Calculated properties

Task: estimate the DFT-LDA result for Ga4PSb3 [P-43m].
Answer: E_f -0.16 eV/atom

Q: What does r2SCAN meta-GGA give for Cd4SnSe5 [I4/mmm]?
A: The E_f is -0.60 eV/atom.

Task: estimate the DFT-LDA result for Ga2MgSr [Fm-3m].
Answer: E_f -0.30 eV/atom

Q: What does r2SCAN meta-GGA give for BaPt2Zn4 [I4/mmm]?
A: The E_f is -0.41 eV/atom.